Calculated properties

C6H12CuN2O4 [P21/c] was studied in DFT-HSE06, where its calculated Eg equals 4.12 eV.

Within DFT-r2SCAN, Ca2TiTaN4 [P2/m] is found to have a calculated Eg of 0.00 eV.

Zn2SiF8 [C2/m] was studied in DFT-r2SCAN, where its calculated Eg equals 5.48 eV.

Within DFT-HSE06, Rb2CoSe2 [Ibam] is found to have a calculated Eg of 3.32 eV.

In2Ta3Se6 [P-6m2] was studied in r2SCAN+rVV10, where its calculated Eg equals 0.00 eV.

Within DFT-HSE06, Tl2Pb3Br8 [C2/m] is found to have a calculated Eg of 3.39 eV.

Within DFT-HSE06, LiSrNb2O6F [I-4m2] is found to have a calculated Eg of 3.39 eV.

Cs3CmSb2O6 [P-3m1] was studied in DFT-r2SCAN, where its calculated Eg equals 2.80 eV.

Within DFT-r2SCAN, Tl2Zn3RhF12 [C2/m] is found to have a calculated Eg of 0.10 eV.

Within DFT-HSE06, CaBi2TeO8 [Cmmm] is found to have a calculated Eg of 0.00 eV.

CuZnF6 [P-31c] was studied in DFT-HSE06, where its calculated Eg equals 0.00 eV.

Within DFT-HSE06, C28H40Cl4N2Nb [P1] is found to have a calculated Eg of 1.46 eV.

BeSnN2 [Pna21] was studied in DFT-HSE06, where its calculated Eg equals 2.56 eV.

NaBrF6 [R-3] was studied in DFT-HSE06, where its calculated Eg equals 5.36 eV.

Within DFT-HSE06, BiNiF5 [C2/c] is found to have a calculated Eg of 5.48 eV.

Within DFT-HSE06, Tl3Ce2YSe6 [C2/m] is found to have a calculated Eg of 1.93 eV.

Cr(SO4)F [P-1] was studied in DFT-HSE06, where its calculated Eg equals 4.78 eV.

Within r2SCAN+rVV10, Ba2BiS3 [Immm] is found to have a calculated Eg of 0.00 eV.

C30H28Cu2N6O12 [P-1] was studied in DFT-HSE06, where its calculated Eg equals 3.39 eV.

sodium orthogermanate [P-1] was studied in DFT-HSE06, where its calculated Eg equals 4.66 eV.

TlBiVI6 [P312] was studied in DFT-HSE06, where its calculated Eg equals 2.76 eV.

Within DFT-HSE06, Cs2HfI5Cl [I4mm] is found to have a calculated Eg of 2.98 eV.

Within DFT-HSE06, Sn2SbO6 [P42/mnm] is found to have a calculated Eg of 0.00 eV.

RbErTe4 [P4/nbm] was studied in DFT-HSE06 (remark: 4f levels left out), where its calculated Eg equals 0.63 eV.